DFT results

We ran LDA on Ba$_2$TiPbO$_6$ (P4/mmm) and found that its heat of formation is -2.78 eV/atom.

We ran r²SCAN on Li$_3$TaNb$_2$Co$_3$Al$_3$ (P1) and found that its heat of formation is -0.15 eV/atom.